First-principles data

Bi2TeO5 (P2_1/c, monoclinic)
functional: r2SCAN
bulk modulus B_0: 38 GPa

Ti5SnSi2 (I4/mcm, tetragonal)
functional: r2SCAN
bulk modulus B_0: 125 GPa

MnPt5Si (P4/mmm, tetragonal)
functional: r2SCAN
bulk modulus B_0: 223 GPa

NdCo2B2 (I4/mmm, tetragonal)
functional: r2SCAN
bulk modulus B_0: 151 GPa

MgIn2Bi2 (Cm, monoclinic)
functional: r²SCAN+rVV10
bulk modulus B_0: 30 GPa

La6Pt13Al4 (Im-3m, cubic)
functional: r2SCAN
bulk modulus B_0: 137 GPa

Na4Ga2S5 (P2_1/c, monoclinic)
functional: r2SCAN
bulk modulus B_0: 32 GPa

Sr2MgRh3As4 (P-4m2)
functional: r2SCAN
bulk modulus B_0: 98 GPa

Ba2MgAg4Ga3 (P-4m2, tetragonal)
functional: r2SCAN
bulk modulus B_0: 50 GPa

Sc4NiRh3 (P4/mmm)
functional: r2SCAN
bulk modulus B_0: 141 GPa

Ti6Nb2Al (C2/m, monoclinic)
functional: r2SCAN
bulk modulus B_0: 128 GPa

ordered BeGe0.5Si0.5As2 (I-4, tetragonal)
functional: r2SCAN
bulk modulus B_0: 80 GPa